DFT results

Crystal; Space group; Functional; Result; experiment
Ag2Au; Immm; r²SCAN; "theoretical density 13.17 g/cm3; decomposition energy ΔE_d (compound minus competing phases) 0 meV atom⁻¹; cohesive energy (E_coh) 3.12 eV/atom; density of states at the Fermi level 0.24 per eV per atom"; -
tetragonal Li2BaSnS4; I-42m; r2SCAN+rVV10; "theoretical density 3.51 g/cm3; decomposition energy ΔE_d (compound minus competing phases) -35 meV atom⁻¹; cohesive energy (E_coh) 4.12 eV/atom"; density = 3.52 g/cm³ (tetragonal, calculated from X-ray cell)
orthorhombic Na4CaPd; Cmcm; r²SCAN; "theoretical density 2.01 g/cm3; decomposition energy ΔE_d (compound minus competing phases) 22 meV atom⁻¹; cohesive energy (E_coh) 1.95 eV/atom; density of states at the Fermi level 0.40 per eV per atom"; -
monoclinic Na2CaNb3N6; C2/m; PBEsol; "theoretical density 5.32 g/cm3; decomposition energy ΔE_d (compound minus competing phases) -13 meV atom⁻¹; density of states at the Fermi level 0.25 per eV per atom"; -
hexagonal TbCuGeH2; P63/mmc; PBEsol; "theoretical density 8.59 g/cm3; density of states at the Fermi level 0.05 per eV per atom"; -
BaAuScTe3; Cmcm; r²SCAN; "theoretical density 6.87 g/cm3; decomposition energy ΔE_d (compound minus competing phases) 29 meV atom⁻¹; cohesive energy (E_coh) 4.02 eV/atom"; -
monoclinic MgTi2N3; C2/m; r²SCAN; "theoretical density 4.68 g/cm3; decomposition energy ΔE_d (compound minus competing phases) 1 meV atom⁻¹; cohesive energy (E_coh) 5.94 eV/atom; density of states at the Fermi level 0.29 per eV per atom"; -
orthorhombic Cu2GeTe3; Pnma; r²SCAN; "theoretical density 5.81 g/cm3; decomposition energy ΔE_d (compound minus competing phases) 70 meV atom⁻¹; cohesive energy (E_coh) 3.14 eV/atom; density of states at the Fermi level 0.02 per eV per atom"; Cu2GeTe3 (phase not stated): density = 5.95 g/cm³ (300 K)
hexagonal VPt3; P63/mmc; r²SCAN; "theoretical density 17.90 g/cm3; cohesive energy (E_coh) 5.93 eV/atom; density of states at the Fermi level 1.142 per eV per atom"; -
trigonal Bi2Te3; P-3m1; vdW-DF-cx; "theoretical density 7.65 g/cm3; decomposition energy ΔE_d (compound minus competing phases) 11 meV atom⁻¹"; Bi2Te3 (hexagonal, R-3m): density = 7.859 g/cm³ (298 K)
orthorhombic TiGe; Pnma; r²SCAN; "theoretical density 6.27 g/cm3; decomposition energy ΔE_d (compound minus competing phases) 36 meV atom⁻¹; cohesive energy (E_coh) 4.90 eV/atom; density of states at the Fermi level 0.22 per eV per atom"; TiGe (orthorhombic, Pmm2): density = 5.86 g/cm³
cubic NiCuAl2; Fm-3m; r²SCAN; "theoretical density 5.99 g/cm3; decomposition energy ΔE_d (compound minus competing phases) 24 meV atom⁻¹; cohesive energy (E_coh) 4.40 eV/atom; density of states at the Fermi level 0.22 per eV per atom"; -
tetragonal Mg3Bi2; P42/nmc; r²SCAN; "theoretical density 5.20 g/cm3; decomposition energy ΔE_d (compound minus competing phases) -96 meV atom⁻¹; cohesive energy (E_coh) 2.27 eV/atom"; Mg3Bi2 (P-3m1): density = 5.95 g/cm³
rhombohedral Ta6C5; R-3m; r2SCAN+D4; "theoretical density 14.65 g/cm3; decomposition energy ΔE_d (compound minus competing phases) 14 meV atom⁻¹; density of states at the Fermi level 0.23 per eV per atom"; -
hexagonal Ho3Tm; P-6m2; r²SCAN; "theoretical density 8.87 g/cm3; density of states at the Fermi level 0.913 per eV per atom"; -
orthorhombic Na2N; Immm; rev-vdW-DF2; "theoretical density 1.36 g/cm3; decomposition energy ΔE_d (compound minus competing phases) 71 meV atom⁻¹; density of states at the Fermi level 0.45 per eV per atom"; -
delafossite LaCuO2; R-3m; r2SCAN+U; theoretical density 5.36 g/cm3; -
trigonal VFe2Al3; P-3m1; r²SCAN; "theoretical density 5.13 g/cm3; decomposition energy ΔE_d (compound minus competing phases) 87 meV atom⁻¹; cohesive energy (E_coh) 4.33 eV/atom; density of states at the Fermi level 0.38 per eV per atom"; -
YAsO3; P21/c; r2SCAN+rVV10; "theoretical density 5.35 g/cm3; decomposition energy ΔE_d (compound minus competing phases) -3 meV atom⁻¹; cohesive energy (E_coh) 5.91 eV/atom"; -
rhombohedral Na2Mg2N; R-3m; r²SCAN; "theoretical density 1.67 g/cm3; decomposition energy ΔE_d (compound minus competing phases) 149 meV atom⁻¹; cohesive energy (E_coh) 2.38 eV/atom; density of states at the Fermi level 0.28 per eV per atom"; -
Sr4AgHgSnSb; P4/mmm; r²SCAN; "theoretical density 5.87 g/cm3; decomposition energy ΔE_d (compound minus competing phases) 50 meV atom⁻¹; cohesive energy (E_coh) 2.81 eV/atom; density of states at the Fermi level 0.03 per eV per atom"; -
orthorhombic Rb4O; Pbam; optB86b-vdW; "theoretical density 2.36 g/cm3; decomposition energy ΔE_d (compound minus competing phases) 15 meV atom⁻¹; density of states at the Fermi level 0.39 per eV per atom"; -
tetragonal ThFeC; P42/mmc; r²SCAN; "theoretical density 9.56 g/cm3; cohesive energy (E_coh) 6.34 eV/atom; density of states at the Fermi level 0.413 per eV per atom"; -
trigonal PtSeS; P3m1; r2SCAN+rVV10; "theoretical density 8.55 g/cm3; decomposition energy ΔE_d (compound minus competing phases) 11 meV atom⁻¹; cohesive energy (E_coh) 4.37 eV/atom"; -